DFT results

Formula; Space group; Theory; Calculated E_gap [eV]; lab value
vanadium(V) oxide (V2O5); I4_1; HSE06 hybrid DFT; 4.41; V2O5 (Pmmn): band gap 2.3 eV
OsBP5; Pc; HSE06 hybrid DFT; 1.59; -
Fe2Na7O2Cl9; C2/m; r2SCAN+U; 2.18; -
sodium lutetium fluoride (NaLuF4); P4/mmm; HSE06 hybrid DFT; 8.96; -
AgCsTe; Cmcm; HSEsol; 2.42; -
Ni5Fe4Ge3; I-4m2; DFT (PBEsol); 0.00; -
PtMgTe; F-43m; HSE06 hybrid DFT; 0.00; -
Ru6CeB4; P-6; r2SCAN meta-GGA; 0.00; -
ordered WTe1.5Se0.5; Pmn2_1; HSE06 hybrid DFT; 0.00; -
RhSbO4; I4_1md; DFT (PBE); 0.00; -
SnPt2Sc2; P3m1; r2SCAN meta-GGA; 0.07; -
AlMgSiN3; Cc; HSE06 hybrid DFT; 5.50; -